DFT results

PBEsol ΔSCF on r2SCAN+rVV10 geometries run on bare Mo(110), surface Mo atom (bonded to 10 Mo, and to Cl of the adsorbate; level with the adsorbate-free surface's top heavy atom; one of 3 alike) beside adsorbed atomic Cl, coverage 0.89 per nm² finished: molybdenum 3d5/2 electron binding energy below the Fermi level after calibration against a single experimental peak = 227.73 eV, Mo 3d5/2 chemical shift referenced to the substrate's own Mo 3d5/2 line = -0.16 eV